{"formula": "Sr2Ag2Ge", "case": "(010) film, about 12 Å thick (on the ordered crystal's own axes)", "xc": "HSE06", "density of states within about 0.2 eV of the Fermi energy [states/eV per atom]": 0.340}
{"formula": "InRu4Sc5", "sg": "P4/mmm", "xc": "N12", "density of states within about 0.2 eV of the Fermi energy [states/eV per atom]": 0.655}
{"formula": "CuAu2Y3Mg3(10-10) surface", "sg": "P-62m", "case": "19.6 Å slab", "xc": "WC", "density of states within about 0.2 eV of the Fermi energy [states/eV per atom]": 0.863}
{"formula": "PtRh5", "sg": "P4/mmm", "xc": "optB86b-vdW", "density of states within about 0.2 eV of the Fermi energy [states/eV per atom]": 1.441}
{"formula": "Hf2AgCu", "sg": "P4mm", "xc": "GAM", "density of states within about 0.2 eV of the Fermi energy [states/eV per atom]": 0.544, "Fermi velocity averaged over the Fermi surface [10⁵ m/s]": 4.295}
{"formula": "Ga4Ir2Sc3", "case": "thin film exposing the (001) face, approximately 14 Å thick, indexed in the ordered unit cell, with Al on the outermost Ga sites", "xc": "r2SCAN", "density of states within about 0.2 eV of the Fermi energy [states/eV per atom]": 0.509}
{"formula": "Ag4LaMg5(101) surface", "sg": "P4/mmm", "case": "9.7 Å slab", "xc": "OFR2", "density of states within about 0.2 eV of the Fermi energy [states/eV per atom]": 0.555}
{"formula": "ZrHfCN(11-20) surface", "sg": "P3m1", "case": "8.0 Å slab", "xc": "BEEF-vdW", "density of states within about 0.2 eV of the Fermi energy [states/eV per atom]": 0.373}
{"formula": "Pt4CoV5(110) surface", "sg": "P4/mmm", "case": "3.8 Å slab", "xc": "r2SCAN", "density of states within about 0.2 eV of the Fermi energy [states/eV per atom]": 1.240}
{"formula": "Cr3V3Ge2(10-10) surface", "sg": "R32", "case": "9.4 Å slab", "xc": "PBEsol", "density of states within about 0.2 eV of the Fermi energy [states/eV per atom]": 0.949}
{"formula": "Nb8Ge", "sg": "Fmmm", "xc": "HISS", "density of states within about 0.2 eV of the Fermi energy [states/eV per atom]": 0.717}
{"formula": "RhZr2Mg(110) surface", "sg": "P4mm", "case": "6.8 Å slab", "xc": "PBEsol", "density of states within about 0.2 eV of the Fermi energy [states/eV per atom]": 0.906}
{"formula": "Y3CoTe", "sg": "P21/m", "case": "(110) surface, 10.4 Å film", "xc": "PBEsol", "density of states within about 0.2 eV of the Fermi energy [states/eV per atom]": 1.005}
{"formula": "TiNiSb", "sg": "F-43m", "xc": "vdW-DF-C09", "density of states within about 0.2 eV of the Fermi energy [states/eV per atom]": 1.201, "Fermi velocity averaged over the Fermi surface [10⁵ m/s]": 2.327}
{"formula": "MoNb(110) surface", "sg": "Pm-3m", "case": "9.0 Å slab", "xc": "WC", "density of states within about 0.2 eV of the Fermi energy [states/eV per atom]": 0.869}
{"formula": "titanium monosilicide(100) surface", "sg": "Cmmm", "case": "12.6 Å slab", "xc": "PBEsol", "remark": "doubtful", "density of states within about 0.2 eV of the Fermi energy [states/eV per atom]": 0.592}
{"formula": "Ir6TiMg5(001) surface", "sg": "Immm", "case": "6.5 Å slab", "xc": "HISS", "density of states within about 0.2 eV of the Fermi energy [states/eV per atom]": 0.474}
{"formula": "Cr3W(110) surface", "sg": "Fm-3m", "case": "10.3 Å slab", "xc": "PBEsol", "density of states within about 0.2 eV of the Fermi energy [states/eV per atom]": 0.940}
{"formula": "Al4AuPd", "case": "thin film exposing the (101) face, around 14 Å thick, {111} surface in the parent cubic setting", "xc": "optPBE-vdW", "remark": "doubtful", "density of states within about 0.2 eV of the Fermi energy [states/eV per atom]": 0.430}
{"formula": "CeAu4Zn2", "sg": "I4/mmm", "xc": "r2SCAN", "density of states within about 0.2 eV of the Fermi energy [states/eV per atom]": 0.539, "near-EF spin polarization [%]": 25.29, "maximum site-projected spin moment [Bohr magnetons]": 0.891}
{"formula": "CrB-type YGe(110) surface", "case": "15.8 Å slab", "xc": "optB88-vdW", "density of states within about 0.2 eV of the Fermi energy [states/eV per atom]": 0.662}
{"formula": "V3NbTe8", "sg": "R-3m", "case": "nanosheet, layer count 2", "xc": "r2SCAN+rVV10", "density of states within about 0.2 eV of the Fermi energy [states/eV per atom]": 0.402, "near-EF spin polarization [%]": 35.79, "maximum site-projected spin moment [Bohr magnetons]": 1.770}
{"formula": "Pt2YMg(110) surface", "sg": "P4/mmm", "case": "9.8 Å slab", "xc": "r2SCAN", "density of states within about 0.2 eV of the Fermi energy [states/eV per atom]": 0.367}
{"formula": "AlNiCoNb(110) surface", "sg": "F-43m", "case": "4.2 Å slab", "xc": "r2SCAN", "density of states within about 0.2 eV of the Fermi energy [states/eV per atom]": 0.506, "near-EF spin polarization [%]": -40.56, "maximum site-projected spin moment [Bohr magnetons]": 1.211}